At the HSE06 on r²SCAN geometries level, the 24 In atoms in amorphous indium gallium oxide with an atomic In:Ga ratio of 1:2 (quenched, defect-free, sample ID 6) (remark: such values missed their lab check, which had only other elements; a learned potential made the glass) shows an overall mean magnitude of the ¹¹⁵In NMR quadrupolar coupling C_Q of 222 MHz, a ⟨abs(C_Q)⟩ of ¹¹⁵In over the 9 sites with 5 In–O bonds each of 269 MHz and a ⟨abs(C_Q)⟩ of ¹¹⁵In over the 14 sites with 6 In–O bonds each of 202 MHz.